DFT results

RbAgC2 (P4/mmm); RPA@r2SCAN; formation energy 0.30 eV atom⁻¹
CaHgSe2 (calcium mercury selenide) (R-3m); SevenNet-l3i5 (machine-learned potential); formation energy -0.95 eV atom⁻¹
Ti5AlC2 (titanium aluminum carbide) (P-6m2); SCAN (remark: doubtful: it includes the strain energy of another functional's geometry); formation energy -0.68 eV atom⁻¹
Cl4 Na1 O1 Ta1 (C2); DFT-LDA; formation energy -1.99 eV atom⁻¹
intermetallic Ti6InSn (Pm-3); N12; formation energy -0.27 eV atom⁻¹
Co9Al2Ga (Immm); HSE06 hybrid DFT (remark: doubtful: the cell isn't fully relaxed); formation energy -0.33 eV atom⁻¹
PbGe5 (Imm2); WC; formation energy 0.11 eV atom⁻¹
Ba2SrCdS4 (barium strontium cadmium sulfide) (P2/m); r2SCAN+SOC; formation energy -1.95 eV atom⁻¹
Li4AgI5 (lithium silver iodide) (R3m); vdW-DF-C09; formation energy -1.33 eV atom⁻¹
Si1 Te4 Tl2 Zn1 (I-42m); GGA-PBEsol; formation energy -0.24 eV atom⁻¹
As3 Ga4 P1 (Pmm2); HSE06 hybrid DFT; formation energy -0.48 eV atom⁻¹
Ca2ScRuO6 (calcium scandium ruthenium oxide) (Fm-3m); DFT-LDA (remark: not the ground state; doubtful); formation energy -2.78 eV atom⁻¹
rubidium hexafluorotantalate (Fm-3m); PBEsol+D3(BJ)-ATM; formation energy -3.23 eV atom⁻¹
intermetallic LaPtZn (P-6m2); HSE06 hybrid DFT; formation energy -0.94 eV atom⁻¹
Zr2CdC (zirconium cadmium carbide) (P63/mmc); optB86b-vdW; formation energy -0.61 eV atom⁻¹
Na2CuSnCl6 (sodium copper tin chloride) (R3); r2SCAN+SOC; formation energy -1.37 eV atom⁻¹
La2AuSb (lanthanum gold antimonide) (P4/mmm); GGA-PBEsol; formation energy -0.90 eV atom⁻¹
Sc2CdO4 (R3m); HSE06 hybrid DFT; formation energy -2.89 eV atom⁻¹
Ge3 Ru2 Si1 (P3m1); PET-OMat-S (machine-learned potential); formation energy 0.16 eV atom⁻¹
TaV3P2 (I4mm); PET-OMat-S (machine-learned potential); formation energy -0.74 eV atom⁻¹
YIr4In (F-43m); PET-OMat-S (machine-learned potential); formation energy -0.39 eV atom⁻¹
Mg2 Pb2 Se1 Te3 (P-4m2); GGA-PBEsol; formation energy -0.49 eV atom⁻¹
intermetallic CrPb2 (P6422); LAK (remark: doubtful: it includes the strain energy of another functional's geometry); formation energy 0.49 eV atom⁻¹
Ba3 Ge1 N1 (Pm-3m); vdW-DF-cx (remark: doubtful: it includes the strain energy of another functional's geometry); formation energy -0.54 eV atom⁻¹